DFT results

Task: estimate the transition-state theory on HSE06-D3(BJ)//r²SCAN+rVV10 result for the reaction CH3O3S* + H* → MeSO3H at a full inhibitor layer of methanesulfonic acid (bound by MeSO3H + NH2* → CH3SO3* + NH3; 3.4 per nm²) on a-Si3N4 slab terminated by NH2 (4.3 nm⁻²) and NH (4.3 nm⁻²) (supercell area of 1.16 nm²) (remark: r2SCAN+rVV10 missed its lab check on layers' densities and losses; a lower path may exist; its edge-sharing tetrahedra may be unusually reactive; one patch of a glass that a learned potential made; the slab has a lower form).
Answer: Arrhenius activation energy for the forward reaction (250 °C) 3.28 eV, log10 k_fwd (k_fwd in s⁻¹) at 250 °C -18.0 and log10 of the reverse rate constant in s⁻¹ at 250 °C 11.8

Q: What does transition-state theory on r²SCAN+rVV10 give for the reaction CH3O3S* → CH3* + O3S* at a full inhibitor layer of methanesulfonic acid (bound by MeSO3H → CH3SO3* + ½ H2; 5.7 per nm²) on clean Ru(0001) (supercell area of 1.57 nm²) (remark: this method missed its lab check on layers' densities and losses)?
A: The Arrhenius activation energy for the forward reaction (250 °C) is 1.48 eV, the decadic logarithm of the prefactor k0 (in s⁻¹) for the forward step at 250 °C is 15.0, the log10 k_fwd (k_fwd in s⁻¹) at 250 °C is 0.7 and the log10 of the forward turnover frequency in s⁻¹ at 250 °C, neglecting the reverse reaction is 0.7.

Task: estimate the transition-state theory on rev-vdW-DF2//r²SCAN+rVV10 result for the reaction C2H3O2* + H* → AcOH at a full inhibitor layer of acetic acid (bound by AcOH + OH* → C2H3O2* + H2O; 3.4 per nm²) on amorphous SiO2 with 4.1 OH per 100 Å² of surface (supercell area of 1.45 nm²) (remark: r2SCAN+rVV10 missed its lab check on layers' densities and losses; one patch of a glass that a learned potential made; the slab has a lower form).
Answer: Arrhenius activation energy for the forward reaction (250 °C) 1.28 eV, log10 k_fwd (k_fwd in s⁻¹) at 250 °C 0.8, log10 of the reverse rate constant in s⁻¹ at 250 °C 6.6, activation energy from the local Arrhenius slope for gaseous product desorption at 250 °C 0.61 eV and log10 of the rate coefficient for desorption of the gaseous product in s⁻¹ at 250 °C 11.2

Task: estimate the transition-state theory on ωB97M-V//r²SCAN+rVV10 result for the reaction C6H6N* + H* → aniline at a full inhibitor layer of aniline (bound by aniline + OH* → C6H6N* + H2O; 2.3 per nm²) on hydroxylated m-ZrO2(-111) with 4.5 bridging OH/nm² (supercell area of 1.33 nm²) (remark: r2SCAN+rVV10 missed its lab check on layers' densities and losses).
Answer: Arrhenius activation energy for the forward reaction (250 °C) 0.33 eV, log10 k_fwd (k_fwd in s⁻¹) at 250 °C 9.5, log10 of the reverse rate constant in s⁻¹ at 250 °C 9.2, activation energy from the local Arrhenius slope for gaseous product desorption at 250 °C 1.75 eV and log10 of the rate coefficient for desorption of the gaseous product in s⁻¹ at 250 °C 1.2